DFT results

formula & system & functional & remark & mean effective coordination number (ECoN) of La & mean La bond distance [Å] & mean net atomic charge of La from Bader analysis [e] & closest La···La contact distance [Å] & min. V_O–La spacing [Å] & mean change in the vectors of bonds distant from the dopant sites [Å] \\
\hline
substrate-free HfO$_2$ film 6 cation layers thick, cut parallel to the ($\bar{1}$11) plane of the monoclinic P21/c crystal & clean film with 2 La on the Hf sublattice and 1 O vacancy per cell (A = 44 Å²), La in the cation layer nearest the vacuum & r2SCAN+rVV10 & not checked against measurements & 5.4 & 2.359 & 2.13 & 3.62 & 1.96 & 0.01 \\